Simulation summary

Experimentally, unstrained GaP (F-43m) has a hole mass of 0.6 m_e (single value).
Task: estimate the GLLB-SC result for zinc-blende GaP [F-43m] (+2.4% biaxial strain in the (001) plane).
Answer: hole conductivity effective mass (directional harmonic mean) 0.214 m₀